Calculations on an ordered monolayer of the carboxylic acid C7H6O2 (R-COOH → RCOO* + H*, R = phenyl, H* on a surface anion) on unpassivated (110) face of rutile-structured SnO₂ (2.33 molecules/nm², 1 per cell) with r2SCAN+rVV10 on rev-vdW-DF2 geometries (remark: not checked against measurements; sensitive to the slab's thickness) yield a reaction energy per molecule (from the uncoated surface and the gas, negative if favourable) of -3.11 eV.
Calculations on an ordered monolayer of the carboxylic acid C13H23F3O2 (R-COOH → RCOO* + ½ H2, R = 12,12,12-trifluorododecyl) on bare (100)-oriented TiN surface (3.74 molecules/nm², 1 per cell) with optB88-vdW on rev-vdW-DF2 geometries (remark: not checked against measurements) yield a reaction energy per molecule (from the uncoated surface and the gas, negative if favourable) of -3.79 eV.
With optB88-vdW on rev-vdW-DF2 geometries, we obtain for an ordered monolayer of the carboxylic acid C12H24O3 (R-COOH → RCOO* + ½ H2, R = 11-hydroxyundecyl) on adsorbate-free Al(111) surface (4.15 molecules/nm², 2 per cell) (remark: not checked against measurements; a thicker slab binds a little more weakly) a reaction energy per molecule (from the uncoated surface and the gas, negative if favourable) of -3.22 eV.
With optB88-vdW on rev-vdW-DF2 geometries, we obtain for an ordered monolayer of C6H6O (R-OH → RO* + H*, R = phenyl, H* on a surface anion) on clean (1̄11) surface of monoclinic ZrO₂ (2.25 molecules/nm², 1 per cell) (remark: not checked against measurements) a reaction energy per molecule (from the uncoated surface and the gas, negative if favourable) of -2.19 eV.
With optB88-vdW on rev-vdW-DF2 geometries, we obtain for an ordered monolayer of the carboxylic acid C19H38O2 (R-COOH → RCOO* + H*, R = octadecyl, H* on a surface anion) on bare hexagonal La₂O₃(0001) (3.74 molecules/nm², 2 per cell) (remark: not checked against measurements; includes a rearrangement of the surface) a reaction energy per molecule (from the uncoated surface and the gas, negative if favourable) of -4.14 eV.
Calculations on an ordered monolayer of the carboxylic acid C7H6O2 (R-COOH → RCOO* + H*, R = phenyl, H* on a surface anion) on bare β-Ga₂O₃(010) (2.91 molecules/nm², 2 per cell) with rev-vdW-DF2 (remark: not checked against measurements; the uncoated surface has a lower, rebuilt form) yield a reaction energy per molecule (from the uncoated surface and the gas, negative if favourable) of -2.83 eV and a reaction energy per area (from the uncoated surface and the gas, negative if favourable) of -8.2 eV/nm².
With r2SCAN+rVV10 on rev-vdW-DF2 geometries, we obtain for an ordered monolayer of the thiol C12H26S (R-SH → RS* + ½ H2, R = dodecyl) on adsorbate-free Ni(111) surface (3.85 molecules/nm², 1 per cell) (remark: not checked against measurements) a reaction energy per molecule (from the uncoated surface and the gas, negative if favourable) of -2.75 eV and a work function of the uncoated surface of 5.00 eV.
With rev-vdW-DF2, we obtain for an ordered monolayer of the thiol C18H38S (R-SH → RS* + H*, R = octadecyl, H* on a surface anion) on bare MgO(100) (3.79 molecules per nm², 1 per cell) (remark: not checked against measurements; protons moved, so the layer isn't quite the equation's product) a reaction energy per molecule (from the uncoated surface and the gas, negative if favourable) of -1.93 eV and a reaction energy per area (from the uncoated surface and the gas, negative if favourable) of -7.3 eV/nm².
Calculations on an ordered monolayer of the phosphonic acid C18H39O3P (R-PO(OH)2 → RPO3H* + ½ H2, R = octadecyl) on bare WC(0001), ending in W (3.9 molecules per nm², 2 per cell) with r2SCAN+rVV10 on rev-vdW-DF2 geometries (remark: not checked against measurements) yield a reaction energy per molecule (from the uncoated surface and the gas, negative if favourable) of -4.21 eV and a work function of the uncoated surface of 5.15 eV.
With optB88-vdW on rev-vdW-DF2 geometries, we obtain for an ordered monolayer of the alcohol C18H38O (R-OH → RO* + ½ H2, R = octadecyl) on adsorbate-free Rh(111) surface (5.36 molecules/nm², 1 per cell) (remark: not checked against measurements) a reaction energy per molecule (from the uncoated surface and the gas, negative if favourable) of -2.27 eV.
Calculations on an ordered monolayer of the thiol C10H5F17S (R-SH → RS* + ½ H2, R = 1H,1H,2H,2H-perfluorodecyl) on bare tetragonal W2N(001), of the β-Mo2N type (3.64 molecules per nm², 2 per cell) with rev-vdW-DF2 (remark: not checked against measurements; the uncoated surface has a lower, rebuilt form) yield a reaction energy per molecule (from the uncoated surface and the gas, negative if favourable) of -2.85 eV and a reaction energy per area (from the uncoated surface and the gas, negative if favourable) of -10.4 eV/nm².
Calculations on an ordered monolayer of the amine C10H6F17N (R-NH2 → RNH2*, R = 1H,1H,2H,2H-perfluorodecyl) on adsorbate-free Ag(111) surface (2.78 molecules/nm², 1 per cell) with BEEF-vdW on rev-vdW-DF2 geometries (remark: not checked against measurements) yield a reaction energy per molecule (from the uncoated surface and the gas, negative if favourable) of -1.07 eV and a work function of the uncoated surface of 4.65 eV.
Calculations on an ordered monolayer of the aminosilane C10H16F9NSi (O-H* + R-SiMe2(NMe2) → O-SiMe2R* + HNMe2, R = 1H,1H,2H,2H-perfluorohexyl) on silanol-terminated alpha-quartz SiO₂(0001) (9.7 OH nm⁻², all geminal) (2.44 molecules/nm², 2 per cell) with rev-vdW-DF2 (remark: not checked against measurements) yield a reaction energy per molecule (from the uncoated surface and the gas, negative if favourable) of -0.83 eV and a reaction energy per area (from the uncoated surface and the gas, negative if favourable) of -2.0 eV/nm².
With r2SCAN+rVV10 on rev-vdW-DF2 geometries, we obtain for an ordered monolayer of the silanetriol C10H7F17O3Si (O-H* + R-Si(OH)3 → O-Si(OH)2R* + H2O, R = 1H,1H,2H,2H-perfluorodecyl) on Si(111), with one OH on each top Si atom (3.13 molecules/nm², 2 per cell) (remark: not checked against measurements; the silanes aren't cross-linked) a reaction energy per molecule (from the uncoated surface and the gas, negative if favourable) of -1.81 eV.
With r2SCAN+rVV10 on rev-vdW-DF2 geometries, we obtain for an ordered monolayer of the aminosilane C10H16F9NSi (O-H* + R-SiMe2(NMe2) → O-SiMe2R* + HNMe2, R = 1H,1H,2H,2H-perfluorohexyl) on 4H-SiC(0001), with one OH on each top Si atom (2.44 molecules/nm², 1 per cell) (remark: not checked against measurements; on the hexagonally stacked one of this polytype's two terraces) a reaction energy per molecule (from the uncoated surface and the gas, negative if favourable) of -0.64 eV.
With optB88-vdW on rev-vdW-DF2 geometries, we obtain for an ordered monolayer of the carboxylic acid C11H5F17O2 (R-COOH → RCOO* + ½ H2, R = 1H,1H,2H,2H-perfluorodecyl) on adsorbate-free Au(111) surface (2.75 molecules/nm², 1 per cell) (remark: not checked against measurements; without the herringbone reconstruction) a reaction energy per molecule (from the uncoated surface and the gas, negative if favourable) of -0.84 eV.